Relaxed structures from a DFT study of W substituting for Si at the Σ9 (221)[1-10] symmetric tilt grain boundary in fluorite CoSi2

They can include metastable forms and reference structures, such as a clean host or a free molecule. Learned potentials proposed many of the starting structures, and made any amorphous part.

A periodic cell (Co84Si167W), relaxed in r2SCAN with the first 42 atoms held:
252
Lattice="11.276 0 0 0 11.276 0 0 0 24.9794" pbc="T T T"
Si 0.94 6.16 0.242
Si 4.698 6.16 0.242
Si 8.457 6.16 0.242
Co 2.819 4.987 0.597
Co 6.578 4.987 0.597
Co 10.336 4.987 0.597
Si 0.94 3.656 0.816
Si 4.698 3.656 0.816
Si 8.457 3.656 0.816
Si 2.819 9.243 1.074
Si 6.578 9.243 1.074
Si 10.336 9.243 1.074
Co 0.94 8.095 1.354
Co 4.698 8.095 1.354
Co 8.457 8.095 1.354
Si 2.819 6.859 1.876
Si 6.578 6.859 1.876
Si 10.336 6.859 1.876
Si 0.94 1.265 1.994
Si 4.698 1.265 1.994
Si 8.457 1.265 1.994
Si 0.94 6.903 22.986
Si 4.698 6.903 22.986
Si 8.457 6.903 22.986
Si 2.819 1.221 23.104
Si 6.578 1.221 23.104
Si 10.336 1.221 23.104
Co 0.94 2.457 23.626
Co 4.698 2.457 23.626
Co 8.457 2.457 23.626
Si 2.819 3.605 23.905
Si 6.578 3.605 23.905
Si 10.336 3.605 23.905
Si 0.94 9.294 24.164
Si 4.698 9.294 24.164
Si 8.457 9.294 24.164
Co 2.819 10.625 24.382
Co 6.578 10.625 24.382
Co 10.336 10.625 24.382
Si 0.94 0.522 24.738
Si 4.698 0.522 24.738
Si 8.457 0.522 24.738
Co 2.819 0.001 2.104
Co 6.579 0 2.104
Co 10.34 -0.001 2.108
Si 2.82 4.375 2.748
Si 6.579 4.367 2.744
Si 10.338 4.369 2.744
Si 0.943 9.976 2.717
Si 4.699 9.977 2.713
Si 8.459 9.978 2.716
Co 0.941 3.126 3.112
Co 4.698 3.127 3.114
Co 8.46 3.125 3.113
Si 2.821 1.861 3.58
Si 6.58 1.86 3.582
Si 10.339 1.859 3.585
Si 0.941 7.479 3.614
Si 4.702 7.478 3.612
Si 8.46 7.479 3.613
Co 2.823 6.248 4.081
Co 6.584 6.239 4.073
Co 10.337 6.242 4.074
Si 2.825 10.64 4.406
Si 6.584 10.644 4.408
Si 10.341 10.643 4.411
Si 0.944 4.98 4.513
Si 4.701 4.979 4.516
Si 8.462 4.973 4.519
Co 0.946 9.392 4.881
Co 4.706 9.392 4.875
Co 8.463 9.393 4.881
Si 0.946 2.495 5.355
Si 4.707 2.495 5.359
Si 8.464 2.485 5.356
Si 2.827 8.128 5.394
Si 6.585 8.128 5.37
Si 10.344 8.128 5.376
Co 2.827 1.23 5.765
Co 6.586 1.23 5.768
Co 10.346 1.229 5.775
Si 0.951 11.257 6.214
Si 4.707 11.256 6.216
Si 8.465 11.252 6.228
Si 2.828 5.604 6.279
Si 6.592 5.569 6.263
Si 10.341 5.572 6.264
Co 0.952 4.328 6.738
Co 4.704 4.328 6.744
Co 8.469 4.303 6.748
Si 0.946 8.727 7.087
Si 4.716 8.724 7.076
Si 8.468 8.719 7.087
Si 2.829 3.062 7.164
Si 6.582 3.056 7.179
Si 10.355 3.057 7.186
Co 2.834 7.489 7.623
Co 6.586 7.451 7.571
Co 10.351 7.451 7.578
Si 2.833 0.591 7.986
Si 6.587 0.593 7.995
Si 10.349 0.599 8.004
Si 8.467 6.194 8.047
Si 0.96 6.205 8.051
Si 4.712 6.205 8.053
Co 0.945 10.615 8.403
Co 4.713 10.603 8.398
Co 8.474 10.613 8.424
Si 6.605 9.361 8.822
Si 10.331 9.353 8.837
Si 0.969 3.7 8.928
Si 4.699 3.702 8.938
Si 8.47 3.653 8.944
Si 2.837 9.392 8.886
Co 2.828 2.401 9.434
Co 6.552 2.406 9.456
Co 10.394 2.407 9.474
Si 6.589 6.833 9.728
Si 10.348 6.834 9.734
Si 4.69 1.142 9.841
Si 8.466 1.188 9.798
Si 2.862 6.916 9.762
Si 0.979 1.146 9.876
Co 8.464 5.553 10.315
Co 1.012 5.594 10.354
Co 4.673 5.621 10.381
Si 2.845 4.277 10.518
Si 6.565 4.327 10.504
Si 10.376 4.343 10.495
Si 0.91 9.974 10.514
Si 4.764 9.956 10.534
Si 8.476 9.95 10.602
Co 6.597 8.715 11.038
Co 10.388 8.718 11.072
Si 1.037 7.599 11.274
Co 2.818 9.084 11.344
Si 8.47 7.574 11.356
Si 4.666 7.668 11.388
Si 6.505 1.782 11.713
Si 10.414 1.81 11.722
Si 2.828 1.877 11.709
Co 4.491 0.314 12.012
Co 8.472 0.518 11.95
Co 1.208 0.236 12.095
Si 6.572 10.598 12.23
Si 10.341 10.624 12.225
Si 10.386 5.048 12.72
Si 2.824 5.123 12.697
Si 6.55 5.055 12.725
Co 8.436 6.201 13.05
Co 0.978 6.326 13.079
Co 4.713 6.289 13.066
Si 10.217 7.449 13.3
Si 2.933 7.625 13.271
Si 6.605 7.598 13.28
W 0.782 9.062 13.35
Si 2.946 10.399 13.364
Si 0.999 1.94 13.539
Si 4.665 1.92 13.541
Si 8.46 2 13.556
Co 6.531 3.089 13.801
Co 10.402 3.091 13.794
Co 2.83 3.184 13.786
Si 8.459 4.335 14.324
Si 0.963 4.411 14.318
Si 4.7 4.401 14.333
Si 6.567 10.084 14.506
Si 10.292 10.225 14.61
Co 1.122 0.001 14.73
Co 8.435 0.078 14.735
Co 4.582 11.217 14.719
Si 6.519 1.276 15.234
Si 10.397 1.321 15.239
Si 8.475 6.915 15.19
Si 0.982 6.952 15.224
Si 4.671 6.995 15.188
Si 2.852 1.374 15.258
Co 2.783 8.474 15.385
Co 10.376 8.205 15.545
Co 6.602 8.151 15.58
Si 2.83 3.816 16.067
Si 6.564 3.802 16.069
Si 10.368 3.813 16.067
Si 4.739 9.408 16.101
Si 8.449 9.408 16.076
Si 0.917 9.462 16.137
Co 8.47 5.024 16.505
Co 0.976 5.086 16.512
Co 4.678 5.097 16.508
Si 2.832 6.399 16.91
Si 4.688 0.649 16.96
Si 0.968 0.683 16.968
Si 8.449 0.679 16.962
Si 6.594 6.292 16.969
Si 10.332 6.313 16.951
Co 6.556 1.922 17.39
Co 10.353 1.928 17.387
Co 2.835 1.951 17.415
Si 2.821 8.817 17.808
Si 6.585 8.771 17.841
Si 10.33 8.78 17.837
Si 0.948 3.2 17.869
Si 4.704 3.212 17.867
Si 8.454 3.161 17.866
Co 4.703 10.03 18.279
Co 8.459 10.039 18.259
Co 0.935 10.054 18.29
Si 2.829 0.035 18.715
Si 6.577 0.028 18.711
Si 10.33 0.036 18.707
Si 0.943 5.669 18.735
Si 4.704 5.666 18.738
Si 8.46 5.654 18.72
Co 2.821 6.941 19.149
Co 6.583 6.91 19.197
Co 10.336 6.916 19.186
Si 6.576 2.542 19.602
Si 10.34 2.546 19.603
Si 2.823 2.559 19.622
Si 0.936 8.184 19.622
Si 4.707 8.177 19.628
Si 8.457 8.179 19.624
Co 0.938 3.811 20.092
Co 4.704 3.811 20.096
Co 8.458 3.797 20.088
Si 2.82 5.064 20.541
Si 0.941 10.66 20.505
Si 4.699 10.656 20.493
Si 8.457 10.653 20.483
Si 6.583 5.046 20.564
Si 10.334 5.05 20.558
Co 2.818 0.648 20.908
Co 6.578 0.645 20.907
Co 10.336 0.645 20.905
Si 0.937 1.886 21.361
Si 4.7 1.884 21.361
Si 8.457 1.878 21.361
Si 2.82 7.518 21.377
Si 6.58 7.515 21.398
Si 10.337 7.515 21.391
Co 0.94 8.775 21.868
Co 4.699 8.776 21.87
Co 8.458 8.777 21.87
Si 2.82 10.027 22.231
Si 6.578 10.029 22.229
Si 10.335 10.028 22.23
Si 0.939 4.355 22.263
Si 4.7 4.353 22.265
Si 8.457 4.35 22.261
Co 2.82 5.644 22.854
Co 6.579 5.644 22.877
Co 10.334 5.644 22.87

A periodic cell (Co84Si167W), relaxed in r2SCAN with the first 42 atoms held:
252
Lattice="11.276 0 0 0 11.276 0 0 0 24.9794" pbc="T T T"
Si 0.94 6.16 0.242
Si 4.698 6.16 0.242
Si 8.457 6.16 0.242
Co 2.819 4.987 0.597
Co 6.578 4.987 0.597
Co 10.336 4.987 0.597
Si 0.94 3.656 0.816
Si 4.698 3.656 0.816
Si 8.457 3.656 0.816
Si 2.819 9.243 1.074
Si 6.578 9.243 1.074
Si 10.336 9.243 1.074
Co 0.94 8.095 1.354
Co 4.698 8.095 1.354
Co 8.457 8.095 1.354
Si 2.819 6.859 1.876
Si 6.578 6.859 1.876
Si 10.336 6.859 1.876
Si 0.94 1.265 1.994
Si 4.698 1.265 1.994
Si 8.457 1.265 1.994
Si 0.94 6.903 22.986
Si 4.698 6.903 22.986
Si 8.457 6.903 22.986
Si 2.819 1.221 23.104
Si 6.578 1.221 23.104
Si 10.336 1.221 23.104
Co 0.94 2.457 23.626
Co 4.698 2.457 23.626
Co 8.457 2.457 23.626
Si 2.819 3.605 23.905
Si 6.578 3.605 23.905
Si 10.336 3.605 23.905
Si 0.94 9.294 24.164
Si 4.698 9.294 24.164
Si 8.457 9.294 24.164
Co 2.819 10.625 24.382
Co 6.578 10.625 24.382
Co 10.336 10.625 24.382
Si 0.94 0.522 24.738
Si 4.698 0.522 24.738
Si 8.457 0.522 24.738
Co 2.818 11.273 2.109
Co 6.578 11.273 2.106
Co 10.339 11.274 2.108
Si 2.819 4.364 2.744
Si 6.578 4.363 2.744
Si 10.337 4.364 2.744
Si 0.941 9.974 2.723
Si 4.699 9.976 2.719
Si 8.459 9.976 2.719
Co 0.941 3.121 3.117
Co 4.699 3.12 3.118
Co 8.458 3.12 3.118
Si 6.579 1.849 3.589
Si 2.82 1.851 3.59
Si 10.338 1.852 3.59
Si 0.941 7.476 3.614
Si 4.7 7.475 3.612
Si 8.459 7.476 3.612
Co 2.82 6.24 4.072
Co 6.58 6.239 4.071
Co 10.338 6.24 4.072
Si 2.823 10.635 4.413
Si 6.581 10.63 4.41
Si 10.339 10.635 4.412
Si 0.941 4.974 4.513
Si 4.7 4.974 4.509
Si 8.459 4.973 4.509
Co 0.943 9.388 4.891
Co 4.701 9.385 4.883
Co 8.462 9.386 4.883
Si 0.944 2.486 5.361
Si 4.704 2.473 5.36
Si 8.46 2.474 5.36
Si 2.822 8.123 5.382
Si 6.582 8.124 5.376
Si 10.341 8.123 5.382
Co 2.822 1.214 5.78
Co 6.582 1.203 5.777
Co 10.342 1.214 5.78
Si 0.945 11.241 6.243
Si 4.699 11.232 6.249
Si 8.467 11.233 6.249
Si 2.824 5.573 6.26
Si 6.582 5.568 6.26
Si 10.341 5.574 6.26
Co 0.945 4.326 6.743
Co 4.7 4.316 6.731
Co 8.467 4.316 6.732
Si 6.584 3.05 7.148
Si 0.946 8.711 7.099
Si 4.703 8.706 7.089
Si 8.465 8.707 7.089
Si 2.821 3.055 7.159
Si 10.347 3.055 7.16
Co 2.829 7.443 7.585
Co 6.584 7.446 7.577
Co 10.34 7.443 7.585
Si 6.586 0.544 7.998
Si 2.821 0.58 8.009
Si 10.351 0.579 8.009
Si 0.947 6.198 8.07
Si 4.71 6.189 8.063
Si 8.461 6.189 8.063
Co 0.949 10.591 8.444
Co 4.678 10.565 8.447
Co 8.495 10.566 8.446
Si 6.588 9.355 8.844
Si 0.948 3.724 8.939
Si 4.708 3.675 8.918
Si 8.465 3.674 8.918
Si 2.809 9.315 8.898
Si 10.364 9.316 8.897
Co 2.806 2.425 9.425
Co 6.587 2.399 9.389
Co 10.37 2.425 9.425
Si 2.827 6.825 9.74
Si 6.587 6.843 9.734
Si 10.346 6.825 9.74
Si 0.95 1.157 9.845
Si 4.702 1.17 9.775
Si 8.474 1.171 9.775
Co 0.948 5.631 10.417
Co 4.732 5.554 10.356
Co 8.44 5.554 10.356
Si 2.833 4.313 10.492
Si 6.586 4.268 10.499
Si 10.34 4.314 10.492
Si 4.653 9.921 10.614
Si 8.522 9.923 10.614
Si 0.95 9.955 10.595
Co 6.588 8.743 11.067
Co 2.644 8.591 11.186
Co 10.531 8.593 11.185
Si 4.69 7.588 11.356
Si 8.486 7.589 11.356
Si 2.803 1.866 11.692
Si 6.588 1.857 11.678
Si 10.375 1.867 11.692
Co 4.692 0.513 11.923
Co 8.485 0.515 11.923
Co 0.951 0.454 12.051
Si 2.879 10.594 12.229
Si 6.589 10.636 12.233
Si 10.298 10.595 12.229
Si 2.79 5.163 12.641
Si 10.398 5.163 12.641
Si 6.593 5.111 12.685
Co 0.955 6.492 12.901
Co 4.737 6.276 13.075
Co 8.447 6.275 13.075
Si 2.922 7.543 13.299
Si 10.261 7.542 13.297
Si 6.591 7.627 13.288
W 0.95 9.211 13.294
Si 4.7 2.037 13.511
Si 8.483 2.038 13.511
Si 0.953 2.065 13.558
Co 2.819 3.227 13.764
Co 6.591 3.173 13.785
Co 10.364 3.228 13.765
Si 0.953 4.524 14.239
Si 4.719 4.418 14.333
Si 8.461 4.418 14.333
Si 6.591 10.09 14.504
Si 2.87 10.246 14.587
Si 10.31 10.247 14.588
Co 4.737 0.092 14.676
Co 8.442 0.093 14.676
Co 0.952 0.151 14.779
Si 2.85 1.403 15.226
Si 6.589 1.357 15.228
Si 10.329 1.404 15.226
Si 0.954 6.895 15.161
Si 4.695 6.96 15.207
Si 8.489 6.961 15.206
Co 2.755 8.241 15.511
Co 10.426 8.242 15.51
Co 6.591 8.179 15.585
Si 2.832 3.831 16.057
Si 6.59 3.824 16.068
Si 10.35 3.831 16.057
Si 4.71 9.438 16.057
Si 8.468 9.438 16.058
Si 0.951 9.5 16.14
Co 0.952 5.056 16.472
Co 4.698 5.071 16.522
Co 8.481 5.071 16.522
Si 4.721 0.682 16.936
Si 8.456 0.683 16.937
Si 2.822 6.341 16.94
Si 10.355 6.341 16.94
Si 0.95 0.727 16.994
Si 6.588 6.313 16.975
Co 6.587 1.945 17.397
Co 2.848 1.957 17.397
Co 10.326 1.957 17.397
Si 2.823 8.798 17.829
Si 6.588 8.785 17.844
Si 10.352 8.798 17.828
Si 0.948 3.203 17.862
Si 4.715 3.202 17.876
Si 8.456 3.202 17.876
Co 4.702 10.045 18.244
Co 8.47 10.045 18.245
Co 0.948 10.076 18.291
Si 6.585 0.035 18.699
Si 2.838 0.053 18.703
Si 10.331 0.053 18.703
Si 0.948 5.67 18.705
Si 4.707 5.674 18.738
Si 8.464 5.674 18.737
Co 2.821 6.93 19.178
Co 6.585 6.924 19.204
Co 10.348 6.93 19.177
Si 2.828 2.558 19.61
Si 6.582 2.551 19.608
Si 10.337 2.558 19.61
Si 0.945 8.195 19.618
Si 4.704 8.191 19.616
Si 8.463 8.191 19.617
Co 0.944 3.816 20.086
Co 4.706 3.815 20.099
Co 8.458 3.814 20.099
Si 0.942 10.665 20.508
Si 4.701 10.658 20.475
Si 8.46 10.658 20.475
Si 2.822 5.061 20.554
Si 6.581 5.058 20.569
Si 10.34 5.06 20.554
Co 6.58 0.646 20.902
Co 2.822 0.652 20.904
Co 10.337 0.652 20.905
Si 0.941 1.89 21.358
Si 4.702 1.885 21.36
Si 8.456 1.885 21.36
Si 2.82 7.519 21.389
Si 6.58 7.522 21.401
Si 10.339 7.519 21.389
Co 0.941 8.779 21.87
Co 4.698 8.78 21.867
Co 8.46 8.78 21.867
Si 2.821 10.033 22.227
Si 6.579 10.031 22.226
Si 10.335 10.033 22.227
Si 0.941 4.357 22.26
Si 4.699 4.355 22.268
Si 8.459 4.355 22.268
Co 2.821 5.646 22.87
Co 6.579 5.648 22.885
Co 10.336 5.646 22.869

A periodic cell (Co84Si167W), relaxed in r2SCAN with the first 42 atoms held:
252
Lattice="11.276 0 0 0 11.276 0 0 0 24.9794" pbc="T T T"
Si 0.94 6.16 0.242
Si 4.698 6.16 0.242
Si 8.457 6.16 0.242
Co 2.819 4.987 0.597
Co 6.578 4.987 0.597
Co 10.336 4.987 0.597
Si 0.94 3.656 0.816
Si 4.698 3.656 0.816
Si 8.457 3.656 0.816
Si 2.819 9.243 1.074
Si 6.578 9.243 1.074
Si 10.336 9.243 1.074
Co 0.94 8.095 1.354
Co 4.698 8.095 1.354
Co 8.457 8.095 1.354
Si 2.819 6.859 1.876
Si 6.578 6.859 1.876
Si 10.336 6.859 1.876
Si 0.94 1.265 1.994
Si 4.698 1.265 1.994
Si 8.457 1.265 1.994
Si 0.94 6.903 22.986
Si 4.698 6.903 22.986
Si 8.457 6.903 22.986
Si 2.819 1.221 23.104
Si 6.578 1.221 23.104
Si 10.336 1.221 23.104
Co 0.94 2.457 23.626
Co 4.698 2.457 23.626
Co 8.457 2.457 23.626
Si 2.819 3.605 23.905
Si 6.578 3.605 23.905
Si 10.336 3.605 23.905
Si 0.94 9.294 24.164
Si 4.698 9.294 24.164
Si 8.457 9.294 24.164
Co 2.819 10.625 24.382
Co 6.578 10.625 24.382
Co 10.336 10.625 24.382
Si 0.94 0.522 24.738
Si 4.698 0.522 24.738
Si 8.457 0.522 24.738
Co 2.82 0.004 2.092
Co 6.578 0.005 2.101
Co 10.338 0.005 2.102
Si 2.82 4.39 2.748
Si 6.581 4.389 2.75
Si 10.334 4.389 2.75
Si 0.94 9.988 2.713
Si 4.7 9.988 2.712
Si 8.458 9.989 2.712
Co 0.94 3.139 3.104
Co 4.7 3.139 3.105
Co 8.458 3.138 3.112
Si 2.821 1.877 3.558
Si 6.58 1.876 3.576
Si 10.338 1.876 3.575
Si 0.94 7.512 3.615
Si 4.701 7.512 3.615
Si 8.458 7.514 3.615
Co 2.821 6.28 4.071
Co 6.583 6.28 4.07
Co 10.334 6.28 4.07
Si 2.823 10.669 4.401
Si 6.581 10.676 4.41
Si 10.341 10.676 4.411
Si 0.939 5.017 4.474
Si 4.703 5.018 4.475
Si 8.459 5.013 4.497
Co 0.943 9.427 4.881
Co 4.705 9.428 4.881
Co 8.462 9.433 4.88
Si 0.943 2.535 5.35
Si 4.707 2.535 5.351
Si 8.464 2.536 5.362
Si 2.824 8.174 5.377
Si 6.585 8.172 5.378
Si 10.339 8.171 5.378
Co 2.826 1.263 5.737
Co 6.582 1.268 5.769
Co 10.346 1.268 5.769
Si 0.949 0.014 6.229
Si 4.704 0.014 6.23
Si 8.464 0.018 6.231
Si 2.827 5.661 6.27
Si 6.596 5.665 6.268
Si 10.334 5.665 6.267
Co 0.937 4.411 6.689
Co 4.718 4.411 6.689
Co 8.465 4.398 6.721
Si 2.828 3.146 7.063
Si 6.588 3.133 7.125
Si 10.344 3.133 7.125
Si 0.944 8.797 7.102
Si 4.713 8.797 7.102
Si 8.467 8.798 7.096
Co 2.829 7.547 7.594
Co 6.597 7.545 7.593
Co 10.337 7.545 7.593
Si 2.831 0.655 7.964
Si 6.59 0.653 7.997
Si 10.348 0.653 7.997
Si 0.945 6.296 8.034
Si 4.715 6.296 8.033
Si 8.468 6.28 8.064
Co 0.959 10.672 8.443
Co 4.705 10.672 8.444
Co 8.47 10.664 8.433
Si 0.943 3.797 8.872
Si 4.722 3.797 8.872
Si 8.47 3.788 8.913
Si 2.833 9.438 8.902
Si 6.588 9.436 8.897
Si 10.352 9.435 8.896
Co 2.833 2.547 9.281
Co 6.59 2.524 9.379
Co 10.352 2.523 9.378
Si 0.976 1.3 9.742
Si 4.691 1.3 9.742
Si 8.472 1.281 9.743
Si 2.832 6.963 9.764
Si 6.601 6.962 9.761
Si 10.34 6.962 9.761
Co 0.937 5.693 10.28
Co 4.727 5.693 10.277
Si 2.832 4.445 10.414
Co 8.47 5.665 10.355
Si 6.58 4.421 10.469
Si 10.361 4.42 10.469
Si 0.942 10.068 10.644
Si 4.725 10.068 10.644
Si 8.471 10.067 10.63
Co 2.834 8.83 11.172
Co 6.597 8.824 11.173
Co 10.346 8.825 11.172
Si 0.953 7.657 11.427
Si 4.713 7.657 11.426
Si 8.472 7.665 11.433
Si 6.592 2.018 11.693
Si 10.35 2.018 11.694
W 2.834 2.147 11.717
Co 0.975 0.704 11.912
Co 4.691 0.704 11.912
Co 8.471 0.676 11.889
Si 2.834 10.775 12.26
Si 6.59 10.783 12.259
Si 10.354 10.783 12.259
Si 2.836 4.905 12.696
Si 6.606 5.04 12.735
Si 10.343 5.04 12.736
Co 0.981 6.191 13.048
Co 4.691 6.19 13.046
Co 8.474 6.243 13.078
Si 2.836 7.532 13.303
Si 6.572 7.546 13.302
Si 10.374 7.547 13.302
Si 0.939 2.016 13.643
Si 4.729 2.017 13.642
Si 8.473 2.011 13.599
Co 6.601 3.156 13.913
Co 10.344 3.156 13.914
Co 2.834 3.125 14.019
Si 0.953 4.387 14.416
Si 4.714 4.387 14.416
Si 8.471 4.392 14.393
Si 2.833 9.948 14.456
Si 6.595 9.956 14.46
Si 10.347 9.957 14.461
Co 0.948 11.224 14.59
Co 4.717 11.225 14.588
Co 8.47 11.229 14.579
Si 6.597 1.244 15.223
Si 10.343 1.244 15.223
Si 0.956 6.845 15.212
Si 4.711 6.845 15.211
Si 8.472 6.857 15.229
Si 2.832 1.218 15.267
Co 2.833 8.093 15.586
Co 6.586 8.097 15.586
Co 10.355 8.097 15.587
Si 6.596 3.759 16.145
Si 10.345 3.759 16.146
Si 0.954 9.362 16.06
Si 4.709 9.362 16.06
Si 8.469 9.365 16.056
Si 2.831 3.768 16.207
Co 0.943 5.001 16.603
Co 4.719 5 16.602
Co 8.469 4.997 16.587
Si 0.945 0.575 16.915
Si 4.715 0.575 16.914
Si 8.468 0.58 16.904
Si 2.83 6.256 17
Si 6.593 6.258 17.005
Si 10.343 6.258 17.005
Co 2.829 1.816 17.421
Co 6.588 1.83 17.387
Co 10.345 1.829 17.387
Si 2.828 8.72 17.838
Si 6.588 8.724 17.836
Si 10.344 8.724 17.836
Si 0.946 3.092 17.893
Si 4.709 3.092 17.893
Si 8.466 3.098 17.888
Co 8.464 9.99 18.246
Co 0.946 9.984 18.251
Co 4.707 9.983 18.251
Si 2.826 11.224 18.729
Si 6.585 11.239 18.721
Si 10.343 11.239 18.721
Si 0.944 5.638 18.785
Si 4.709 5.637 18.784
Si 8.465 5.632 18.774
Co 2.826 6.881 19.225
Co 6.587 6.886 19.226
Co 10.34 6.887 19.227
Si 2.824 2.505 19.62
Si 6.585 2.498 19.599
Si 10.34 2.499 19.599
Si 0.944 8.146 19.632
Si 4.705 8.146 19.632
Si 8.462 8.151 19.63
Co 0.942 3.762 20.103
Co 4.706 3.762 20.103
Co 8.462 3.76 20.101
Si 0.942 10.626 20.476
Si 4.703 10.626 20.476
Si 8.46 10.628 20.473
Si 2.822 5.012 20.577
Si 6.584 5.014 20.575
Si 10.337 5.014 20.575
Co 2.821 0.612 20.912
Co 6.58 0.615 20.909
Co 10.339 0.615 20.909
Si 0.94 1.846 21.37
Si 4.701 1.846 21.37
Si 8.458 1.847 21.368
Si 2.822 7.504 21.408
Si 6.581 7.506 21.409
Si 10.338 7.506 21.41
Co 0.942 8.769 21.872
Co 4.699 8.769 21.872
Co 8.458 8.771 21.872
Si 2.82 10.012 22.238
Si 6.578 10.013 22.237
Si 10.337 10.013 22.237
Si 0.94 4.342 22.267
Si 4.702 4.342 22.267
Si 8.459 4.341 22.266
Co 2.82 5.638 22.877
Co 6.578 5.64 22.878
Co 10.338 5.64 22.878
